First-principles data

HSE06 hybrid DFT predicts that a vacancy of Al next to a vacancy of O in θ-Al2O3 in C2/m (charge 0, spin 1/2, on the Al site with 4 O at a mean 1.77 Å and the O site with 3 Al at a mean 1.83 Å, about Cs symmetry, nucleus: Al with 6 O at 1.88 to 1.96 Å, part of the defect, 3.6 Å from the atom with the most spin) has a ²⁷Al nuclear quadrupole coupling constant (NQCC) of 6.45 MHz, a quadrupolar asymmetry parameter ηQ of 0.45 and a net unpaired spin inside the atomic Voronoi polyhedron of 0.000 electrons.